Computed values

Ga3In2Mg3 (Immm, orthorhombic) | PET-OMAD-S (machine-learned potential) | compression modulus: 47 GPa
Ag2BaP2 (I4/mmm, tetragonal) | PET-OMat-S (machine-learned potential) | compression modulus: 62 GPa
CuNiSn8 (C222, orthorhombic) | PET-OMat-S (machine-learned potential) | compression modulus: 43 GPa
AlMo5 (Cmmm, orthorhombic) | PBEsol | compression modulus: 239 GPa
CuScSeTe (R3m, rhombohedral) | PET-OMat-S (machine-learned potential) | compression modulus: 50 GPa
In2Ni3Pd2 (C2/m, monoclinic) | r2SCAN | compression modulus: 159 GPa
Br2F4Pb3 (P-3m1, trigonal) | r2SCAN | compression modulus: 23 GPa
CoSi2Ta5 (P-4m2, tetragonal) | HSE06 | compression modulus: 213 GPa
Co3MnNi12 (P4/mmm, tetragonal) | PET-OMat-S (machine-learned potential) | compression modulus: 186 GPa
Co3Ti (Pm-3m, cubic), using the ZrCo3 cell parameters | r2SCAN (remark: doubtful) | compression modulus: 96 GPa
CuLiO4S (I-4, tetragonal) | vdW-DF | compression modulus: 46 GPa
Sc3In (Pm-3m) | r2SCAN | compression modulus: 64 GPa
AsBr2F (Cm, monoclinic) | r²SCAN+D3(BJ) | compression modulus: 8 GPa
CoMoTa (I4mm, tetragonal) | EAM (force field) (remark: doubtful: it relaxed to a cell whose proportions differ from the given one's by over 8%) | compression modulus: 171 GPa
AuC2Rb (P4/mmm, tetragonal) | PBEsol | compression modulus: 36 GPa
Zr6WPd (I4/mmm) | PBEsol | compression modulus: 119 GPa
F3InV (Pm-3m, cubic) | MACE-MPA-0 (machine-learned potential) | compression modulus: 64 GPa
Al2Au3GaHf3Zn3 (P-1, triclinic) | PET-OMat-S (machine-learned potential) | compression modulus: 110 GPa
GaNb6Ni (Pm-3, cubic) | SevenNet-0 (machine-learned potential) | compression modulus: 165 GPa
F6GaRu (R-3, rhombohedral) | HSE06 | compression modulus: 39 GPa
Bi2S2Se (R-3m, rhombohedral) | PET-OMAD-S+D3(BJ) (machine-learned potential) | compression modulus: 46 GPa
V4Pt (Fmmm), at 12 GPa | r2SCAN | compression modulus: 265 GPa
PtPdGeSi (P4mm) | r2SCAN | compression modulus: 159 GPa
Hf5C4O (R-3m) | PBEsol | compression modulus: 236 GPa
Hf3Pd4Si4 (Immm, orthorhombic) | SevenNet-l3i5 (machine-learned potential) | compression modulus: 175 GPa
CoCuSe4Sn (Imma, orthorhombic) | r2SCAN | compression modulus: 79 GPa
Zr2TiCN2 (P3m1) | PET-OMAD-S (machine-learned potential) | compression modulus: 236 GPa
BaNbO3 (P63/mmc) | SevenNet-l3i5 (machine-learned potential) | compression modulus: 137 GPa
Al3Fe2RhZr3 (P-62m, hexagonal) | PBEsol | compression modulus: 155 GPa
Co5Pt4 (I4/mmm) | PET-OMat-S (machine-learned potential) | compression modulus: 150 GPa
Ca2BiSbO6 (C2/m) | PBEsol | compression modulus: 136 GPa
Co3CuTaTi (R3m, rhombohedral) | EAM (force field) | compression modulus: 172 GPa